Calculated properties

With r2SCAN+rVV10, we obtain for atomic N adsorbed on bare diamond(100), with symmetric dimers (2×1) (at an adsorbate coverage of 0.99 per square nanometre) a shortest N(adsorbate)-C(surface) bond length of 1.45 Å.